Crystal	Case	Theory	Remark	Result
single Na atom on unsupported graphene with one V_C point defect	where it lands, in a periodic sheet of 71 atoms	r²SCAN+rVV10	-	work function on the adatom side of the sheet 3.22 eV
a-HfO$_2$ with an OH site density of 6.7 sites/nm²	reaction [C2H5O]* + HfI4 → I* + [C2H5O]HfI3 at a full inhibitor layer of ethanol (bound by EtOH + OH* → C2H5O* + H2O; 5.9 per nm²), 1.19 nm² cell	optB88-vdW//r²SCAN+rVV10	not checked against measurements; one patch of a glass that a learned potential made; other bonds change too	reaction energy between isolated reactants and isolated products 0.15 eV
Si(100) (2×1) reconstructed surface with every dimer atom capped by one Cl	reaction HfCl4 → HfCl3* + Cl* (opening one of the surface's Si-Si bonds), 1.18 nm² cell	rev-vdW-DF2//r²SCAN+rVV10	r2SCAN+rVV10 missed its lab check on barriers; a higher saddle may lie on the way; a lower path may exist; the saddle covers only part of the step	activation barrier from the adsorbed state 2.25 eV; transition-state level, with the zero of energy at the separated reactants 1.96 eV
rutile stannic oxide	Al at the Sn position (Al$_{\mathrm{Sn}}$), charge 0, spin 1/2, about C2v symmetry, nucleus: Sn with 6 O at 2.07 to 2.10 Å, 3.67 Å from the atom with the most spin, mean of 2 alike	r²SCAN on HSE06 geometries	-	Voronoi spin population of the atom -0.002 electrons